{"formula": "amorphous InGaZnO4 of low density (5.24 g/cm³)", "case": "O atom (bonded to 2 Ga; 2.90 Å from the defect) at an O vacancy (charge 0; the missing O was bonded to 1 In, 1 Ga and 1 Zn; nearest metals Ga at 1.5 Å, Zn at 1.7 Å, In at 2.3 Å, Zn at 3.0 Å and Zn at 3.2 Å)", "xc": "HSE06 on r2SCAN geometries", "remark": "such values missed their lab check; a learned potential made the glass; the structure isn't a minimum in HSE06", "¹⁷O quadrupolar coupling constant C_Q [MHz]": 4.85}
{"formula": "amorphous In-Ga-Zn oxide (In:Ga:Zn = 1:1:4)", "case": "O atom (bonded to 1 In, 1 Ga and 1 Zn; 3.09 Å from the defect) at an O vacancy (charge 0; the missing O was bonded to 1 Ga and 2 Zn; nearest metals Zn at 1.5 Å, Ga at 1.6 Å, Zn at 1.8 Å, Zn at 3.4 Å and In at 3.6 Å)", "xc": "LAK on r2SCAN geometries", "remark": "such values missed their lab check; a learned potential made the glass", "¹⁷O quadrupolar coupling constant C_Q [MHz]": -3.84}
{"formula": "Ga2O3 (amorphous)", "case": "O atom (neighbours Ga at 1.86 Å (which has 5 O), Ga at 1.89 Å (4 O), Ga at 1.91 Å (5 O); 2.31 Å from the defect) at an O vacancy (charge +2; the missing O was bonded to 4 Ga; nearest metals Ga at 1.9 Å, Ga at 2.1 Å, Ga at 2.4 Å, Ga at 2.6 Å and Ga at 3.1 Å)", "xc": "DFT-r2SCAN", "remark": "such values missed their lab check; a learned potential made the glass", "¹⁷O quadrupolar coupling constant C_Q [MHz]": 5.50, "electric field gradient asymmetry parameter": 0.08}
{"formula": "amorphous InGaZnO_x (In/Ga/Zn molar ratio 1/1/2)", "case": "O atom (bonded to 1 In, 1 Ga and 2 Zn; to 2 In and 2 Zn without the defect; 3.72 Å from the defect) at an O vacancy (charge +2; the missing O was bonded to 2 In and 2 Zn; nearest metals In at 2.0 Å, Zn at 2.4 Å, In at 2.5 Å, Zn at 3.2 Å and Zn at 3.3 Å)", "xc": "DFT-r2SCAN", "remark": "such values missed their lab check; a learned potential made the glass; includes a lasting rearrangement of the glass", "¹⁷O quadrupolar coupling constant C_Q [MHz]": 2.64, "electric field gradient asymmetry parameter": 0.77}
{"formula": "amorphous InGaZnO_x (In/Ga/Zn molar ratio 2/1/1)", "case": "O atom (bonded to 2 In and 1 Ga; 3.46 Å from the defect) at an O vacancy (charge 0; the missing O was bonded to 2 In and 1 Ga; nearest metals Ga at 1.6 Å, In at 1.7 Å, In at 2.2 Å, Zn at 3.8 Å and In at 3.9 Å)", "xc": "DFT-r2SCAN", "remark": "such values missed their lab check; a learned potential made the glass", "¹⁷O quadrupolar coupling constant C_Q [MHz]": 4.79, "electric field gradient asymmetry parameter": 0.14}
{"formula": "amorphous In-Ga-Zn oxide (In:Ga:Zn = 2:1:2)", "case": "O atom (bonded to 1 In, 1 Ga and 1 Zn; 1.77 Å from the defect) at an O vacancy (charge +2; the missing O was bonded to 2 Ga and 1 Zn; nearest metals Zn at 2.1 Å, Ga at 2.3 Å, Ga at 2.8 Å, Zn at 3.1 Å and In at 3.1 Å)", "xc": "DFT-r2SCAN", "remark": "such values missed their lab check; a learned potential made the glass", "¹⁷O quadrupolar coupling constant C_Q [MHz]": 5.29, "electric field gradient asymmetry parameter": 0.50}